Computed values

HSE06 gives an Ag dopant on a Dy site in bixbyite dysprosium oxide (on the 8a site with 6 O neighbours at a mean 2.28 Å, with the pure elements as reservoirs) (remark: the guest's 4f shell is frozen; not checked against measurements) a defect formation energy at the valence band maximum (q = -2) of 14.94 eV.
r2SCAN with HSE06 band edges predicts that a Hf dopant on a Ga site in ordered Ga0.75Al0.25P in No. 215 (an ordered alloy, in the growth that favours it most, with chemical potentials relative to the elements of -1.82 eV for Hf and 0 eV for Ga) (remark: not checked against measurements) has a defect formation energy at the valence band maximum (q = +1) of 1.23 eV, a defect formation energy at the valence band maximum (q = -1) of 5.13 eV and a defect formation enthalpy with the Fermi energy at midgap of 2.37 eV.
r2SCAN with HSE06 band edges + a hydrogenic model with r2SCAN's band mass gives an I dopant on a S site in cubic zinc sulfide (in the growth that favours it most, with chemical potentials relative to the elements of -1.06 eV for I and -1.97 eV for S) (remark: not converged with the cell's size; not checked against measurements) a defect formation energy at the valence band maximum (q = 0) of 2.22 eV.
r2SCAN with HSE06 band edges gives Ru at an interstitial site in ordered ZnSe0.25S0.75 in No. 215 (an ordered alloy, in the growth that favours it most, with chemical potentials relative to the elements of 0 eV for Ru) (remark: a lower state may be missing; the defect may not keep this charge in a larger cell; not checked against measurements) a defect formation energy at the valence band maximum (q = -2) of 9.84 eV.
r2SCAN+rVV10 with HSE06 band edges predicts that Cr at an interstitial site in orthorhombic antimony selenide (in the growth that favours it most, with chemical potentials relative to the elements of -1.51 eV for Cr) (remark: a lower state may be missing; the defect may not keep this charge in a larger cell; not checked against measurements) has a defect formation energy at the valence band maximum (q = +4) of -0.77 eV.
r2SCAN with HSE06 band edges gives a N dopant on a P site in ordered Ga0.25Al0.75P in No. 215 (an ordered alloy, in the growth that favours it most, with chemical potentials relative to the elements of -2.81 eV for N and -1.05 eV for P) (remark: not checked against measurements) a defect formation energy at the valence band maximum (q = 0) of 2.01 eV, a defect formation energy at the valence band maximum (q = -2) of 7.36 eV and a defect formation enthalpy with the Fermi energy at midgap of 2.01 eV.
HSE06 gives B at an interstitial site in ordered Ga0.5Al0.5Sb in No. 115 (an ordered alloy, with the pure elements as reservoirs) (remark: a lower state may be missing; not checked against measurements) a defect formation energy at the valence band maximum (q = -1) of 4.59 eV.
r2SCAN with HSE06 band edges gives Au at an interstitial site in hafnium silicate in No. 141 (in the growth that favours it most, with chemical potentials relative to the elements of 0 eV for Au) (remark: a lower state may be missing; an unsure finite-size correction; not checked against measurements) a defect formation energy at the valence band maximum (q = +3) of 0.74 eV.
r2SCAN with HSE06 band edges + a polaron self-interaction correction gives a Li dopant on an Al site in ordered Sc0.125Al0.875N in No. 8 (an ordered alloy, on the 2a site with 4 N neighbours at a mean 1.91 Å, in the growth that favours it most, with chemical potentials relative to the elements of -0.56 eV for Li and -2.23 eV for Al) (remark: a lower state may be missing; the host itself is unstable; the chemical potentials are unsure; not checked against measurements) a defect formation energy at the valence band maximum (q = -1) of 5.38 eV.
HSE06 predicts that Ni at an interstitial site in α-germanium selenide (with the pure elements as reservoirs) (remark: a lower state may be missing; a hybrid suits this metal reservoir poorly; not checked against measurements) has a defect formation energy at the valence band maximum (q = +2) of -0.46 eV and a defect formation energy at the valence band maximum (q = +1) of -0.13 eV.
r2SCAN with HSE06 band edges + a hydrogenic model with r2SCAN's band mass gives a Bi dopant on a Zn site in ordered Mg0.5Zn0.5O in No. 26 (an ordered alloy, in the growth that favours it most, with chemical potentials relative to the elements of 0 eV for Bi and -1.15 eV for Zn) (remark: the host itself is unstable; the chemical potentials are unsure; not checked against measurements) a defect formation energy at the valence band maximum (q = 0) of 2.53 eV.
r2SCAN+rVV10 with HSE06 band edges + a hydrogenic model with r2SCAN's band mass gives an As dopant on a Se site in B1 lead selenide (in the growth that favours it most, with chemical potentials relative to the elements of 0 eV for As and -1.16 eV for Se) (remark: not checked against measurements) a defect formation energy at the valence band maximum (q = 0) of 0.53 eV.